First-principles data

Crystal & Symmetry & Method & Result \\
\hline
MoTe4Br & P-1 & r2SCAN+rVV10 & mean atomic volume 31 Å³/atom \\
Al3Mg9La & C2/m & DFT-r2SCAN & plasma energy 4.08 eV; rms Fermi velocity ⟨v_F²⟩^(1/2) 6.09 ×10⁵ m/s; ρλ 19.6 ×10⁻¹⁶ Ω m²; lowest free-carrier plasma energy 3.33 eV; maximum plasma energy ħω_p 5.13 eV; ρλ product along the best axis 13.4 ×10⁻¹⁶ Ω m² \\
Hg2CdS3 & Cc & DFT-HSE06 & computed electronic band gap 0.9 eV \\
NpK3F6 & P2_1/c & r2SCAN+U & mean atomic volume 20 Å³/atom \\
Zn2AuBa & R3m & DFT-r2SCAN & enthalpy of formation -0.4 eV/atom \\
ordered Hf0.5Ti0.5S2 & C2/m & r2SCAN+rVV10 & enthalpy of formation -1.6 eV/atom \\
InCuRhTi & F-43m & DFT-r2SCAN & plasma energy 3.78 eV; rms Fermi velocity ⟨v_F²⟩^(1/2) 3.28 ×10⁵ m/s; ρλ 11.4 ×10⁻¹⁶ Ω m² \\
Ti2O3F & Pmn21 & r2SCAN+U & logarithmic volume derivative of the magnetic moment 0.26; incompressibility K 179 GPa \\
Pb2TlPd3Ca3 & Amm2 & DFT-r2SCAN & spectral width of the hyperbolic regime 0.00 eV; average imaginary part of the interband relative permittivity (800–2500 nm) 40 \\
UBa2K3Te6 & C2/m & DFT-HSE06 & computed electronic band gap 1.4 eV \\
Zn4Ag5 & I4/mmm & DFT-r2SCAN & bare Drude plasma energy 8.37 eV; minimum unscreened plasma energy over polarizations 8.08 eV; quasi-static Q_LSPR (−ε1/ε2) at 633 nm 2.1; solar absorptance at zero transmittance 16 %; VLT (10 nm film) 37 %; spectral width of the hyperbolic regime 0.00 eV \\
Ru2Sc3 & I4/mmm & DFT-r2SCAN & Re(ε) at 633 nm 0.36; imaginary part of the dielectric function at 633 nm 17 \\
BiSnSc4N2 & P-6m2 & DFT-r2SCAN & mean atomic volume 17 Å³/atom \\
Pb2HgCrO6 & P-1 & r2SCAN+rVV10 & electron occupation of the 6s subshell per lead atom 1.8; centroid of the occupied Pb 6s PDOS (E_VBM = 0) -5.34 eV; electron occupation of the 6p subshell per lead atom 0.9; centroid of the occupied Pb 6p PDOS (E_VBM = 0) -2.87 eV; electron occupation of the 5d subshell per mercury atom 9.7; centroid of the occupied Hg 5d PDOS (E_VBM = 0) -5.63 eV \\
NiRa2F6 & I4/mmm & r2SCAN+U & mh (∥ ab) 12 m₀ \\
ZrSrN2 & P4/nmm & DFT-r2SCAN & magnitude of e²qQ/h at the Zr site 5.97 MHz; max. NQR freq. (Zr) 1.79 MHz \\